Q: What does B2GP-PLYP-D3(BJ)//ωB97X-D3(BJ) give for dissociative electron ionisation of an isolated NbBr<sub>2</sub> molecule giving neutral NbBr, Br⁺ and 2 outgoing electrons (remark: not checked against measurements)?
A: The thermodynamic threshold (T = 0 K) is 16.13 eV.

Task: estimate the B2GP-PLYP-D3(BJ)//ωB97X-D3(BJ) result for the gas-phase dissociative electron attachment e⁻ + Ni(OH)(Me-amd) → Ni(Me-amd)⁻ (rearranged) + OH (Me-amd: N,N'-dimethylacetamidinato) (remark: not checked against measurements; lacks the spin-orbit correction).
Answer: thermodynamic threshold (T = 0 K) 3.05 eV

Q: What does ωB97M-V//ωB97X-D3(BJ) give for the gas-phase dissociative electron attachment e⁻ + AlMe2(NHtBu) → AlMe2 + NHtBu⁻ (remark: not checked against measurements)?
A: The thermodynamic threshold (T = 0 K) is 3.73 eV.

Task: estimate the PBE0-D3(BJ)//ωB97X-D3(BJ) result for the gas-phase ion-pair formation e⁻ + TaMe → Ta⁺ + CH3⁻ + e⁻ (remark: not checked against measurements; an atom's spin-orbit lowering may be too small).
Answer: thermodynamic threshold (T = 0 K) 10.01 eV

Task: estimate the r2SCAN-D4//ωB97X-D3(BJ) result for the gas-phase dissociative ionization e⁻ + MnI(CO)5 → Mn(CO)5 + I⁺ + 2 e⁻ (remark: not checked against measurements; includes a large, rough spin-orbit shift).
Answer: thermodynamic threshold (T = 0 K) 12.55 eV

Q: What does B2GP-PLYP-D3(BJ)//ωB97X-D3(BJ) give for the gas-phase electron-impact dissociative ionization CF<sub>3</sub>CHFCHF<sub>2</sub> + e⁻ → CHF<sub>2</sub>CHCF<sub>3</sub>⁺ (rearranged) + F + 2e⁻ (parent molecule: 1,1,1,2,3,3-hexafluoropropane) (remark: this method's mean absolute error is over its lab check's limit)?
A: The thermodynamic threshold (T = 0 K) is 13.69 eV.

Task: estimate the B2GP-PLYP-D3(BJ)//ωB97X-D3(BJ) result for the gas-phase dissociative ionization e⁻ + Ti(NHMe)(OMe)3 → Ti(NHMe)(OMe)2 + OCH3⁺ (rearranged) + 2 e⁻ (remark: not checked against measurements).
Answer: thermodynamic threshold (T = 0 K) 11.40 eV

Q: What does PBE0-D3(BJ)//ωB97X-D3(BJ) give for the TaO⁺ + NH<sub>2</sub> + 2e⁻ channel in electron ionization of gas-phase TaO(NH<sub>2</sub>) (remark: not checked against measurements)?
A: The thermodynamic threshold (T = 0 K) is 11.92 eV.

Task: estimate the B2GP-PLYP-D3(BJ)//ωB97X-D3(BJ) result for dissociative electron capture by gaseous RuClBr to give RuCl + Br⁻ (remark: not checked against measurements).
Answer: thermodynamic threshold (T = 0 K) 0.15 eV

Task: estimate the B2GP-PLYP-D3(BJ)//ωB97X-D3(BJ) result for the gas-phase ion-pair formation e⁻ + AlMe3 → AlMe2⁺ + CH3⁻ + e⁻ (remark: not checked against measurements).
Answer: thermodynamic threshold (T = 0 K) 9.60 eV

Task: estimate the r2SCAN-D4//ωB97X-D3(BJ) result for the gas-phase ion-pair formation e⁻ + Ir(Me-amd)2 → Ir(Me-amd)⁺ + Me-amd⁻ + e⁻ (Me-amd: N,N'-dimethylacetamidinato) (remark: not checked against measurements).
Answer: thermodynamic threshold (T = 0 K) 9.35 eV

Q: What does ωB97M-V//ωB97X-D3(BJ) give for the gas-phase dissociative ionization e⁻ + iPr-amd → CH3CNCH(CH3)2⁺ + NiPr + 2 e⁻ (parent molecule: the neutral radical of the N,N'-diisopropylacetamidinato ligand) (remark: not checked against measurements)?
A: The thermodynamic threshold (T = 0 K) is 8.86 eV.

Task: estimate the r2SCAN-D4//ωB97X-D3(BJ) result for the Ir(CO)⁻ + NO channel of dissociative attachment to Ir(CO)(NO) in the gas phase (remark: not checked against measurements).
Answer: thermodynamic threshold (T = 0 K) 1.75 eV

Q: What does PBE0-D3(BJ)//ωB97X-D3(BJ) give for the gas-phase dissociative electron attachment e⁻ + ZnMe(NEtMe) → ZnMe + NEtMe⁻ (remark: not checked against measurements)?
A: The thermodynamic threshold (T = 0 K) is 2.35 eV.

Task: estimate the CCSD(T)//ωB97X-D3(BJ) result for the gas-phase electron-impact dissociative ionization e + SnH<sub>3</sub>F → SnH<sub>3</sub>⁺ + F + 2e (remark: not checked against measurements).
Answer: thermodynamic threshold (T = 0 K) 12.67 eV

Task: estimate the CCSD(T)//ωB97X-D3(BJ) result for dissociative electron ionisation of an isolated PN molecule (products: P, N⁺, 2 e⁻) (parent molecule: phosphorus mononitride) (remark: not checked against measurements).
Answer: thermodynamic threshold (T = 0 K) 20.57 eV

Task: estimate the ωB97M-V//ωB97X-D3(BJ) result for the gas-phase dissociative ionization e⁻ + Si(iBu)F3 → Si(iBu)F2 + F⁺ + 2 e⁻ (remark: not checked against measurements).
Answer: thermodynamic threshold (T = 0 K) 24.50 eV

Q: What does r2SCAN-D4//ωB97X-D3(BJ) give for the gas-phase dissociative ionization e⁻ + Ru(CO)4(PH3) → Ru(CO)3(PH3) + CO⁺ + 2 e⁻ (remark: not checked against measurements)?
A: The thermodynamic threshold (T = 0 K) is 15.37 eV.

Task: estimate the B2GP-PLYP-D3(BJ)//ωB97X-D3(BJ) result for dissociative electron ionisation of an isolated PtOBr<sub>2</sub> molecule giving neutral PtOBr, Br⁺ and 2 outgoing electrons (remark: not checked against measurements; includes a large, rough spin-orbit shift; a ground state's spin is unsure).
Answer: thermodynamic threshold (T = 0 K) 13.55 eV

Q: What does B2GP-PLYP-D3(BJ)//ωB97X-D3(BJ) give for the gas-phase dissociative ionization e⁻ + Al(MeCp)Me2 → AlMe2 + MeCp⁺ + 2 e⁻ (remark: not checked against measurements; a ground state's spin is unsure)?
A: The thermodynamic threshold (T = 0 K) is 11.21 eV.

Task: estimate the B2GP-PLYP-D3(BJ)//ωB97X-D3(BJ) result for the gas-phase dissociative ionization e⁻ + HfH3 → HfH2⁺ + H + 2 e⁻ (remark: not checked against measurements).
Answer: thermodynamic threshold (T = 0 K) 10.12 eV

Q: What does PBE0-D3(BJ)//ωB97X-D3(BJ) give for the gas-phase electron-impact dissociative ionization e + SiF<sub>2</sub>(NiPr<sub>2</sub>) → SiF(NiPr<sub>2</sub>)⁺ + F + 2e (remark: not checked against measurements)?
A: The thermodynamic threshold (T = 0 K) is 12.67 eV.

Q: What does CCSD(T)//ωB97X-D3(BJ) give for the gas-phase dissociative ionization e⁻ + AlH2(OMe) → AlH(OMe)⁺ + H + 2 e⁻ (remark: not checked against measurements)?
A: The thermodynamic threshold (T = 0 K) is 10.40 eV.

Q: What does r2SCAN-D4//ωB97X-D3(BJ) give for the gas-phase electron-impact dissociative ionization e + HO<sub>2</sub> → OH⁺ + O + 2e (parent molecule: hydroperoxyl radical) (remark: not checked against measurements)?
A: The thermodynamic threshold (T = 0 K) is 15.94 eV.

Task: estimate the CCSD(T)//ωB97X-D3(BJ) result for the YCl<sub>3</sub>⁻ + PH<sub>3</sub>⁺ ion-pair channel of gas-phase YCl<sub>3</sub>(PH<sub>3</sub>) under electron impact (remark: not checked against measurements).
Answer: thermodynamic threshold (T = 0 K) 9.11 eV

Q: What does CCSD(T)//ωB97X-D3(BJ) give for the InH<sub>2</sub>⁻ + H<sub>2</sub>O⁺ ion-pair channel of gas-phase InH<sub>2</sub>(OH<sub>2</sub>) under electron impact (remark: not checked against measurements)?
A: The thermodynamic threshold (T = 0 K) is 11.47 eV.

Q: What does r2SCAN-D4//ωB97X-D3(BJ) give for H atom elimination from TeH(SiH<sub>3</sub>) upon gas-phase electron capture to leave the Te(SiH<sub>3</sub>)⁻ anion (remark: not checked against measurements)?
A: The thermodynamic threshold (T = 0 K) is 0.31 eV.

Q: What does ωB97M-V//ωB97X-D3(BJ) give for the gas-phase dissociative electron attachment e⁻ + InCl(OEt) → In(OEt) + Cl⁻ (remark: not checked against measurements)?
A: The thermodynamic threshold (T = 0 K) is -1.54 eV.

Q: What does PBE0-D3(BJ)//ωB97X-D3(BJ) give for the gas-phase dissociative ionization e⁻ + ZnEt2(NMe3) → ZnEt(NMe3) + C2H5⁺ + 2 e⁻ (remark: not checked against measurements)?
A: The thermodynamic threshold (T = 0 K) is 10.91 eV.

Task: estimate the B2GP-PLYP-D3(BJ)//ωB97X-D3(BJ) result for the gas-phase ion-pair formation e⁻ + SnMe(NMe2)2 → SnMe(NMe2)⁺ + NMe2⁻ + e⁻ (remark: not checked against measurements).
Answer: thermodynamic threshold (T = 0 K) 8.07 eV

Task: estimate the ωB97M-V//ωB97X-D3(BJ) result for the gas-phase dissociative electron attachment e⁻ + IrO2 → IrO⁻ + O (remark: not checked against measurements).
Answer: thermodynamic threshold (T = 0 K) 3.34 eV

Task: estimate the PBE0-D3(BJ)//ωB97X-D3(BJ) result for the gas-phase ion-pair formation e⁻ + Pd(allyl) → Pd⁺ + allyl⁻ + e⁻ (remark: not checked against measurements).
Answer: thermodynamic threshold (T = 0 K) 9.57 eV